Formula; Case; Method; Remark; E_diss at 0 K [eV]
the gas-phase dissociation Ti(NHtBu)(OMe)3⁺ → Ti(NHtBu)(OMe)2⁺ + OCH3; -; ωB97M-V//ωB97X-D3(BJ); not checked against measurements; 2.90
gas-phase dissociation Nb(O)Et3⁺ (rearranged) → Nb(O)Et2⁺ + C2H5; -; ωB97M-V//ωB97X-D3(BJ); not checked against measurements; 1.17
gas-phase dissociation Cr(C2Me2)(CO)4⁻ → Cr(C2Me2)(CO)3⁻ + CO; C2Me2: 2-butyne; ωB97M-V//ωB97X-D3(BJ); "not checked against measurements; the double hybrid and the other functionals disagree"; 0.78
gas-phase dissociation Hf(NMe2)(OEt)⁺ → Hf(OEt) + NMe2⁺ (rearranged); -; ωB97M-V//ωB97X-D3(BJ); not checked against measurements; 3.60
gas-phase dissociation Te(NMe2)(OH)⁺ → Te(OH) + NMe2⁺ (rearranged); -; ωB97M-V//ωB97X-D3(BJ); not checked against measurements; 0.14
gas-phase dissociation PMe2(NEtMe)⁺ → PMe(NEtMe) + CH3⁺; -; ωB97M-V//ωB97X-D3(BJ); not checked against measurements; 5.61
gas-phase dissociation Sb(SiMe3)Cl2⁺ → Sb(SiMe3)Cl + Cl⁺; -; ωB97M-V//ωB97X-D3(BJ); not checked against measurements; 8.29
gas-phase dissociation Sc(NH2)(OEt)2⁺ → Sc(OEt)2 + NH2⁺; -; ωB97M-V//ωB97X-D3(BJ); not checked against measurements; 7.15
the gas-phase dissociation Co(iPr-amd)2⁻ → Co(iPr-amd)⁻ + iPr-amd; iPr-amd: N,N'-diisopropylacetamidinato; ωB97M-V//ωB97X-D3(BJ); "not checked against measurements; the double hybrid and the other functionals disagree; a ground state's spin is unsure; the ion is at best metastable"; 3.72
gas-phase dissociation ScCl3(PMe3)⁺ → ScCl2(PMe3) + Cl⁺; -; ωB97M-V//ωB97X-D3(BJ); not checked against measurements; 9.44
loss of NH3⁺ from gaseous Cr(CO)5(NH3)⁺ to leave neutral Cr(CO)5; -; ωB97M-V//ωB97X-D3(BJ); "not checked against measurements; far from the other functionals; the double hybrid and the other functionals disagree"; 4.46
gas-phase dissociation Y(OH)(OiPr)2⁻ → Y(OiPr)2⁻ + OH; -; ωB97M-V//ωB97X-D3(BJ); not checked against measurements; 4.83
gas-phase dissociation Te(NH2)(NEt2)⁺ → Te(NEt2)⁺ + NH2; -; ωB97M-V//ωB97X-D3(BJ); "not checked against measurements; a ground state's spin is unsure; spin-contaminated; the ion is at best metastable"; 2.45
gas-phase dissociation NiF(iPr-amd)⁺ → NiF⁺ + iPr-amd; iPr-amd: N,N'-diisopropylacetamidinato; ωB97M-V//ωB97X-D3(BJ); "not checked against measurements; a ground state's spin is unsure"; 5.46
the gas-phase dissociation ScCl3(PMe3)⁻ → ScCl2(PMe3) + Cl⁻; -; ωB97M-V//ωB97X-D3(BJ); not checked against measurements; 2.60
gas-phase dissociation Ti(NMe2)3(SMe)⁻ → Ti(NMe2)3 + SMe⁻; -; ωB97M-V//ωB97X-D3(BJ); not checked against measurements; 2.35
gas-phase dissociation MgCp(OtBu)⁺ → MgCp + OtBu⁺ (rearranged); -; ωB97M-V//ωB97X-D3(BJ); not checked against measurements; 1.66
gas-phase dissociation SeCl(NHtBu)⁺ → SeCl + NHtBu⁺ (rearranged); -; ωB97M-V//ωB97X-D3(BJ); "not checked against measurements; the ion is at best metastable"; -0.67
gas-phase dissociation NbCl5(thf)⁺ → NbCl4(thf)⁺ + Cl; thf: tetrahydrofuran; ωB97M-V//ωB97X-D3(BJ); not checked against measurements; 0.60
gas-phase dissociation NiCl2(tmeda)⁺ → NiCl2 + tmeda⁺; tmeda: tetramethylethylenediamine; ωB97M-V//ωB97X-D3(BJ); "not checked against measurements; a ground state's spin is unsure"; 1.14
gas-phase dissociation NbCl5(PMe3)⁺ → NbCl5 + PMe3⁺; -; ωB97M-V//ωB97X-D3(BJ); not checked against measurements; 0.35
gas-phase dissociation WCl5(thf)⁻ → WCl4(thf) + Cl⁻; thf: tetrahydrofuran; ωB97M-V//ωB97X-D3(BJ); "not checked against measurements; far from the other functionals"; 2.35
gas-phase dissociation MnCp(CO)2(PF3)⁻ → Mn(CO)2(PF3)⁻ + Cp; -; ωB97M-V//ωB97X-D3(BJ); "not checked against measurements; the double hybrid and the other functionals disagree; a ground state's spin is unsure; spin-contaminated"; 3.70
gas-phase dissociation Ru(CO)2(tBu-dad)⁻ → Ru(CO)2⁻ + tBu-dad; tBu-dad: 1,4-di-tert-butyl-1,4-diazabutadiene; ωB97M-V//ωB97X-D3(BJ); not checked against measurements; 3.25